Calculated properties

## Nb2Ru2CN3 (No. 10)
revTPSS results
average DOS within approximately ±0.2 eV of the Fermi level: 0.438 states/eV per atom

## Ti6Ga2BC (No. 225)
DFT-PBEsol results
average DOS within approximately ±0.4 eV of the Fermi level: 0.623 states/eV per atom
Hill shear modulus: 104.5 GPa
Young's modulus (Voigt–Reuss–Hill average): 255.1 GPa
highest Gamma-point phonon wavenumber of the calculated cell: 730.6 cm^-1
E_mix (ref. Ti3GaC and Ti3GaB, both Pm-3m): -3.474 meV atom⁻¹
Poisson's ratio from the Hill-averaged bulk and shear moduli: 0.220

## As4Se5 (P21/m)
PBEsol+D3(BJ) results
remark: doubtful
directional harmonic mean hole mass ⟨1/mh*⟩⁻¹: 0.791 m_0

## Co4N (Pm-3m), +0.8% biaxial strain in the (001) plane
DFT-PBEsol results
net magnetic moment μ: 1.24 μB/atom

## SnPb3Ge4Si4 (P1)
MACE-MPA-0 (machine-learned potential) results
E_f: 0.20 eV/atom

## Nb5Ir (No. 65)
DFT (r2SCAN) results
density: 10.55 g/cm3
mean nearest-neighbor separation: 2.783 Å
lattice constant a: 4.607 Å
cell parameter along the b axis: 13.71 Å
c-axis lattice parameter: 3.272 Å
mean radius of the first coordination shell around the niobium site: 2.922 Å

## CaPtN (No. 131)
r2SCAN+rVV10 results
(ρλ)_c: 296.0 10⁻¹⁶ Ω m²

## ScTi2Al4 (No. 139)
optB88-vdW results
average DOS within approximately ±0.2 eV of the Fermi level: 0.961 states/eV per atom

## CsLiSnF6 (No. 149)
SevenNet-0 (machine-learned potential) results
mean atomic volume: 19.1 Å³ per atom

## RbTaF6 (rubidium hexafluorotantalate(V)) (No. 225), uniaxially strained by +3% along [111], zero transverse strain
PET-MAD-S 1.6+D3(BJ) (machine-learned potential) results
energy relative to the unstrained structure: 1.880 meV atom⁻¹
uniaxial normal stress (compression negative): 0.757 GPa

## TiSiC2 (No. 160)
SOGGA results
calculated minimum direct band gap: 1.351 eV

## ZrAl2 (zirconium dialuminide) (No. 191), uniaxially strained by -4.5% along [1-100]
DFT (r2SCAN) results
remark: without LO-TO splitting
top zone-centre optical mode: 460 cm^-1